First-principles data

Crystal & Symmetry & System & experiment & Theory & Remark & Surface energy [J/m2] \\
\hline
platinum boride (Pt$_{2}$B) & P6$_{3}$/mmc & (10$\bar{1}$0)-oriented surface, 10.2 Å film & - & PBE & - & 1.13 \\
Pb$_{2}$CGe(11$\bar{2}$0) surface & R3m & 6.2 Å film & - & PBEsol & doubtful: it includes the strain energy of another functional's geometry & -0.18 \\
ZrNbC2 & R-3m & (11-20) surface, 4.8 Å film & - & SevenNet-0 (machine-learned potential) & - & 2.99 \\
B19 IrW(100) surface & - & 4.4 Å film & - & PBEsol & - & 2.90 \\
alpha-W(111) surface & - & 12.9 Å film & W (Im-3m): mean surface energy 2.9 J/m² (crystal-vapour) & PBE & - & 3.61 \\
PdNiGe & P4/nmm & (100) surface, 3.6 Å film & - & RPBE & doubtful: it includes the strain energy of another functional's geometry & 1.32 \\
CuPt-ordered InAlP2 & R3m & (11-20) surface, 4.0 Å film & - & PW91 & doubtful: it includes the strain energy of another functional's geometry & 0.59 \\
rhombohedral Sb(0001) surface & - & 14.7 Å film & - & PBE & doubtful: it includes the strain energy of another functional's geometry & 0.11 \\
TiGeSi(001) surface & C2/c & 6.5 Å film & - & r2SCAN+rVV10 & doubtful: it includes the strain energy of another functional's geometry & 2.02 \\
copper gallium sulfide (CuGaS$_{2}$) & P3m1 & (11$\bar{2}$0)-oriented surface, 3.8 Å film & - & PBE & - & 0.18 \\
copper hafnium phosphide (Cu$_{2}$HfP$_{2}$) & P$\bar{3}$m1 & (0001)-oriented surface, 18.3 Å film & - & WC & doubtful: it includes the strain energy of another functional's geometry & 0.75 \\
MnP-type PtSi(001) surface & - & 6.0 Å film & - & PBEsol & doubtful: it includes the strain energy of another functional's geometry & 1.66 \\
scandium gallium aluminum nitride (ScGa$_{2}$Al$_{3}$N$_{6}$) & C2/m & (010)-oriented surface, 8.9 Å film & - & RPBE & doubtful: it includes the strain energy of another functional's geometry & 2.47 \\
ordered Hf$_{0.5}$Ti$_{0.5}$O$_{2}$(001) surface & P2/c & 5.0 Å film & - & PBE & doubtful: it includes the strain energy of another functional's geometry & 1.04 \\
calcium palladium arsenide (CaPd$_{2}$As$_{2}$) & I4/mmm & (100)-oriented surface, 8.7 Å film & - & PET-OMat-S (machine-learned potential) & - & 0.66 \\
zinc-blende ZnS & F-43m & (110) surface, 9.5 Å film & - & MACE-MPA-0 (machine-learned potential) & - & 0.45 \\
Pt-Ni compound Pt$_{2}$Ni & P$\bar{3}$m1 & (0001)-oriented surface, 6.5 Å film & - & PBE & doubtful: it includes the strain energy of another functional's geometry & 0.96 \\
L12 ScPt3 & Pm-3m & (111) surface, 6.9 Å film & - & CHGNet 0.3.0 (machine-learned potential) & - & 0.96 \\
cesium iodide (CsI$_{3}$) & Pnma & (001)-oriented surface, 10.5 Å film & - & PBE & - & 0.06 \\
hcp Cu & P63/mmc & (0001) surface, 8.2 Å film & Cu (Fm-3m): mean surface energy 1.67 J/m² & PET-OMat-S (machine-learned potential) & - & 1.41 \\
β-Si$_{3}$N$_{4}$(0001) surface & P6$_{3}$/m & 7.3 Å film & Si3N4 (phase not stated): mean surface energy 1.8 J/m² (clean powder) & LDA & doubtful: it includes the strain energy of another functional's geometry & 3.20 \\
NaAgO & F-43m & (110) surface, 10.1 Å film & - & SevenNet-l3i5 (machine-learned potential) & - & 0.24 \\
ordered In$_{0.5}$Ga$_{0.5}$P(11$\bar{2}$0) surface & P3m1 & 6.0 Å film & - & PBE+D3 & doubtful: it includes the strain energy of another functional's geometry & 0.76 \\
Au-Ag-Sn compound Au$_{2}$AgSn & P$\bar{6}$m2 & (11$\bar{2}$0)-oriented surface, 8.3 Å film & - & PBEsol+D3(BJ) & doubtful: it includes the strain energy of another functional's geometry & 1.07 \\